Simulation summary

| formula | space group | theory | average distance from Co to its 7 nearest neighbors [Å] | average distance from Ir to its 7 nearest neighbors [Å] |
|---|---|---|---|---|
| yttrium cobalt iridium telluride (Y7CoIrTe2) | Cm, monoclinic | r2SCAN | 2.873 | 2.894 |